Compound, Space group, Theory, Result
triclinic AuMg4Pd7, No. 2, DFT-r2SCAN, average Bader volume of Mg 5.6 Å³; average Bader volume of Pd 20.9 Å³; average Bader volume of Au 19.4 Å³
K5Pa3Te8, R-3m, r²SCAN+rVV10, average Bader volume of K 22.1 Å³; average Bader volume of Pa 24.5 Å³; average Bader volume of Te 51.6 Å³
trigonal Br6RbRuTl, No. 149, r²SCAN+rVV10, average Bader volume of Rb 29.1 Å³; average Bader volume of Tl 22.7 Å³; average Bader volume of Ru 14.9 Å³; average Bader volume of Br 37.4 Å³
orthorhombic IrNb14Ta, No. 65, DFT-r2SCAN, average Bader volume of Ta 18.1 Å³; average Bader volume of Nb 17.2 Å³; average Bader volume of Ir 23.4 Å³
Na-ordered γ-Co2NaO4, -, r²SCAN+U, average Bader volume of Na 8.9 Å³; average Bader volume of Co 6.9 Å³; average Bader volume of O 13.1 Å³
La3NiAlS7, P63, DFT-r2SCAN, average Bader volume of La 20.8 Å³; average Bader volume of Ni 10.7 Å³; average Bader volume of Al 4.9 Å³; average Bader volume of S 27.8 Å³
monoclinic AuGe3Pt, No. 12, DFT-r2SCAN, average Bader volume of Pt 21.6 Å³; average Bader volume of Au 23.0 Å³; average Bader volume of Ge 17.1 Å³
Sc4Bi3Sb, P2/c, r²SCAN+rVV10, average Bader volume of Sc 12.6 Å³; average Bader volume of Bi 40.3 Å³; average Bader volume of Sb 39.4 Å³
κ-GeHf9Mo4, -, DFT-r2SCAN, average Bader volume of Hf 18.5 Å³; average Bader volume of Mo 22.4 Å³; average Bader volume of Ge 25.4 Å³
La4RhPt, P21/m, DFT-r2SCAN, average Bader volume of La 27.7 Å³; average Bader volume of Rh 32.5 Å³; average Bader volume of Pt 35.0 Å³
trigonal Ge2NiO8Sr3, No. 164, r²SCAN+U, average Bader volume of Sr 16.6 Å³; average Bader volume of Ni 8.6 Å³; average Bader volume of Ge 7.5 Å³; average Bader volume of O 14.4 Å³
tetragonal CaMg2Pt2, No. 139, DFT-r2SCAN, average Bader volume of Ca 14.3 Å³; average Bader volume of Mg 6.3 Å³; average Bader volume of Pt 37.7 Å³
Ti10C9, C2/c, DFT-r2SCAN, average Bader volume of Ti 8.7 Å³; average Bader volume of C 12.9 Å³
monoclinic Au2BiZn, No. 11, DFT-r2SCAN, average Bader volume of Au 22.0 Å³; average Bader volume of Zn 12.9 Å³; average Bader volume of Bi 24.7 Å³
monoclinic C8H2O4Br4, No. 12, r²SCAN+rVV10, average Bader volume of C 8.6 Å³; average Bader volume of H 1.4 Å³; average Bader volume of O 17.6 Å³; average Bader volume of Br 34.0 Å³
rhombohedral La3Rb3S8U, No. 166, r²SCAN+rVV10, average Bader volume of Rb 28.8 Å³; average Bader volume of La 21.7 Å³; average Bader volume of U 19.9 Å³; average Bader volume of S 35.4 Å³
tetragonal Ca2Pd3RhSb4, No. 115, DFT-r2SCAN, average Bader volume of Ca 15.2 Å³; average Bader volume of Rh 22.3 Å³; average Bader volume of Pd 22.8 Å³; average Bader volume of Sb 25.7 Å³
orthorhombic AsCd3Cl3, No. 62, r²SCAN+rVV10, average Bader volume of Cd 21.2 Å³; average Bader volume of As 29.9 Å³; average Bader volume of Cl 30.5 Å³
monoclinic Al3Ti2V4, No. 12, DFT-r2SCAN, average Bader volume of Ti 12.4 Å³; average Bader volume of V 15.0 Å³; average Bader volume of Al 17.3 Å³
triclinic AmBa2GaSe5, No. 2, r²SCAN+rVV10, average Bader volume of Ba 27.2 Å³; average Bader volume of Ga 13.6 Å³; average Bader volume of Am 21.6 Å³; average Bader volume of Se 35.3 Å³
orthorhombic Sb3Ti5, No. 62, DFT-r2SCAN, average Bader volume of Ti 12.8 Å³; average Bader volume of Sb 29.7 Å³
tetragonal Ca4In2N, No. 141, DFT-r2SCAN, average Bader volume of Ca 15.3 Å³; average Bader volume of In 46.1 Å³; average Bader volume of N 20.5 Å³
orthorhombic Co2Y2Zr, No. 71, DFT-r2SCAN, average Bader volume of Y 17.5 Å³; average Bader volume of Zr 22.2 Å³; average Bader volume of Co 23.2 Å³
monoclinic Cu3NiY3, No. 12, DFT-r2SCAN, average Bader volume of Y 17.0 Å³; average Bader volume of Ni 19.2 Å³; average Bader volume of Cu 22.7 Å³
trigonal GeIKO6, No. 149, DFT-r2SCAN, average Bader volume of K 20.6 Å³; average Bader volume of Ge 6.2 Å³; average Bader volume of I 8.6 Å³; average Bader volume of O 15.3 Å³
Sc3Ir2Sn3, P-62m, DFT-r2SCAN, average Bader volume of Sc 10.6 Å³; average Bader volume of Ir 25.1 Å³; average Bader volume of Sn 25.4 Å³
triclinic C13H6F5NO2, No. 2, r²SCAN+rVV10, average Bader volume of C 8.9 Å³; average Bader volume of H 4.7 Å³; average Bader volume of O 14.8 Å³; average Bader volume of N 13.2 Å³; average Bader volume of F 15.2 Å³
tetragonal Ba2Ga3MgPt4, No. 115, DFT-r2SCAN, average Bader volume of Ba 24.3 Å³; average Bader volume of Mg 6.6 Å³; average Bader volume of Pt 27.8 Å³; average Bader volume of Ga 15.6 Å³
monoclinic GdKS4Si, No. 4, r²SCAN+rVV10, average Bader volume of K 21.4 Å³; average Bader volume of Gd 16.7 Å³; average Bader volume of Si 5.3 Å³; average Bader volume of S 31.8 Å³
tetragonal Al9Cu2Y, No. 141, DFT-r2SCAN, average Bader volume of Y 17.2 Å³; average Bader volume of Cu 21.1 Å³; average Bader volume of Al 15.2 Å³
Sc2S3-type Lu2Se3, -, r²SCAN+rVV10, average Bader volume of Lu 14.3 Å³; average Bader volume of Se 34.6 Å³
tetragonal Al8LaPd4, No. 139, DFT-r2SCAN, average Bader volume of La 21.1 Å³; average Bader volume of Pd 24.4 Å³; average Bader volume of Al 12.0 Å³